Within r2SCAN+rVV10, bis(ethylbenzene)molybdenum adsorbed on a full inhibitor layer of bis(dimethylamino)dimethylsilane (bound by SiMe2(NMe2)2 + H* → SiC4H12N* + C2H7N; 2.1 per nm²), less one molecule per cell, on amorphous SiO<sub>2</sub> with 4.1 OH/nm² (1.45 nm² cell) (remark: not checked against measurements; one patch of a glass that a learned potential made; the reference layer relaxed to a lower form; the slab has a lower form) is found to have a molecular E<sub>ads</sub>, negative for exothermic adsorption of -0.92 eV.

Within optB88-vdW//r2SCAN+rVV10, tricarbonyl(trimethylenemethane)ruthenium adsorbed on a full inhibitor layer of acetic acid (bound by AcOH → C2H3O2* + ½ H2; 7.6 per nm²), less one molecule per cell, on bare Ru(0001) slab (1.57 nm² cell) (remark: not checked against measurements; the inhibitors move aside, over an unknown barrier) is found to have a molecular E<sub>ads</sub>, negative for exothermic adsorption of -0.59 eV.